First-principles data

formula	space group	system	experiment	theory	remark	result
Na2NiF6	Fm-3m	-	-	PET-OMat-S (machine-learned potential)	without LO-TO splitting	highest Γ-point phonon frequency 635 cm⁻¹
monoclinic CoNi2Cu3Sn2	Pm	uniaxial strain ∥ [100]: -1.5%	-	DFT (LDA)	-	density of states N(E) averaged over approximately E_F ± 0.2 eV 0.591 states/eV per atom; ΔE vs. the undeformed cell 1.156 meV atom⁻¹; uniaxial stress (+ tensile, − compressive) -1.833 GPa
orthorhombic MnInAl	Fmmm	-	-	DFT-PBEsol	-	formation energy 0.0 eV atom⁻¹
trigonal TiO2 (titanium dioxide)	P3221	under uniaxial strain of +1.6% in the [1-100] direction, other dimensions fixed	unstrained TiO2 (anatase, I41/amd): electron mass = 1 m_e (smallest effective mass, slightly oxygen-deficient)	DFT (r2SCAN)	-	electron band mass 1.20 mₑ
orthorhombic Mg2SnSiN4	Ama2	-	-	DFT-PBE	doubtful: it includes the strain energy of another functional's geometry	formation energy -0.7 eV atom⁻¹
monoclinic HfTiO4 (hafnium titanate)	Cm	-	-	DFT-PBE	-	mean atomic volume 14 Å³/atom
CsCl-type TlI	Pm-3m	-	TlI (Cmcm): electronic permittivity = 7.7 (square of refractive index, labelled sodium D line)	DFT-PBEsol	-	mean electronic dielectric constant ε_∞ 7.693
PtNiSi	F-43m	-	-	DFT-PBE	without LO-TO splitting	highest Γ-point phonon frequency 265 cm⁻¹
Sn3Sb	Pmmm	-	-	DFT (LDA)	-	mean atomic volume 27 Å³/atom
rhombohedral PtNi3Si4	R3	-	-	LAK	-	computed band-gap energy 0.0 eV
rhombohedral CuAlAsCl	R3m	-2.4% equibiaxial strain in (0001)	-	vdW-DF-cx	-	electron band mass 0.21 mₑ
orthorhombic SnWO5	Pmc21	-	-	DFT-PBE	without LO-TO splitting	highest Γ-point phonon frequency 945 cm⁻¹
trigonal Cd2SSe	P3m1	uniaxial strain ∥ [0001]: +1.5%	-	DFT-PBE	-	mean atomic volume 28 Å³/atom
InGa3S4	P3m1	-	-	PBE+D3(BJ)	-	bulk modulus B_0 33 GPa
β-gallium(III) oxide	-	-	band gap = 4.8 eV (approximate)	HSE06@PBE	-	computed band-gap energy 3.6 eV
monoclinic Hf2MoTiO8	Pm	-	-	hybrid DFT (HSE06)	not the ground state	net magnetic moment μ 0.2 Bohr magnetons per atom
cubic TiMoAl	F-43m	-	-	EAM (force field)	-	mean atomic volume 21 Å³/atom
trigonal Y3Ti2AlO9	P-3m1	-	-	DFT-PBE	-	ρ 5.223 g/cm³; average nearest-neighbor distance 2.025 Å; lattice parameter a 5.384 Å; c-axis lattice parameter 6.755 Å; mean distance d_avg of the 12 nearest atoms from the Y site 2.716 Å
Sc5InN6	P2/m	-1% uniaxial strain along [010]	-	MACE-MPA-0 (machine-learned potential)	-	ΔE vs. the undeformed cell 1.361 meV atom⁻¹; uniaxial stress (+ tensile, − compressive) -3.760 GPa
PbCd3Se2Te2	Cm	-	-	DFT-PBEsol	-	electron band mass 0.22 mₑ
orthorhombic Sn2ScTaO6	Amm2	-	-	MACE-MPA-0 (machine-learned potential)	-	mean atomic volume 15 Å³/atom
thortveitite-type magnesium pyroarsenate	-	-	-	DFT-PBEsol	-	hole conductivity effective mass (directional harmonic mean) 1.326 mₑ
orthorhombic InGaAsSb	Pmm2	-1.2% equibiaxial strain in (100)	-	DFT-PBEsol	-	mean atomic volume 28 Å³/atom
InScO3	P63/mmc	-	-	DFT-PBEsol	-	mean atomic volume 13 Å³/atom
LiCuZr4Sb6	I-42m	-	-	DFT-PBEsol	-	lattice parameter a 5.531 Å; c-axis lattice parameter 17.07 Å; ρ 7.413 g/cm³; average nearest-neighbor distance 2.861 Å; min. Li–1NN distance 2.765 Å; longest Li–neighbour distance in the first coordination sphere 3.052 Å
orthorhombic InAl2As3	C222	-	-	DFT-PBEsol	-	computed band-gap energy 1.1 eV
rhombohedral Ga3AlO6	R3	+1.6% equibiaxial strain in (0001)	-	r2SCAN+D4	-	mean atomic volume 9 Å³/atom
PbZnTe2	I4/mcm	-	-	HSEsol	-	computed band-gap energy 0.3 eV
monoclinic Ti2CrN3	C2/m	-	-	DFT-PBEsol	-	min. Ti–1NN distance 2.058 Å; longest Ti–neighbour distance in the first coordination sphere 2.108 Å
rhombohedral sodium niobate	R3c	-	-	DFT-PBEsol	-	energy relative to the R-3 phase 3.12 meV atom⁻¹
monoclinic HfPdS4	P2/m	-	-	r2SCAN+rVV10	-	isotropic shear modulus μ (Hill approximation) 22.87 GPa; Hill-averaged Young's modulus 57.37 GPa; Hill-averaged Poisson ratio 0.254
sinoite (disilicon dinitride oxide)	-	+1% equibiaxial strain in (001)	-	LDA (VWN)	-	computed minimum vertical band gap 4.612 eV